DFT results

orthorhombic ScFe6Be6 (Immm) by r2SCAN (remark: the magnetic order is undecided) → largest atomic moment 2.37 μB, magnetisation 0.90 T, size of the spin polarisation at Fermi level 39 %, lead of parallel spins over the best other order 0.0 meV per magnetic atom
rhombohedral Ba3LaFe4O12 (R-3) by r2SCAN → largest atomic moment 3.67 μB, magnetisation 0.00 T, lead of parallel spins over the best other order -1 meV per magnetic atom
Li2NiAlO4 (P2/m) by r²SCAN+U → largest atomic moment 0.96 μB, magnetisation 0.18 T, lead of parallel spins over the best other order 2 meV per magnetic atom
tetragonal Ba4CrF10 (I4) by r²SCAN+U (remark: the magnetic order is undecided) → largest atomic moment 3.00 μB, magnetisation 0.15 T, lead of parallel spins over the best other order 0.0 meV per magnetic atom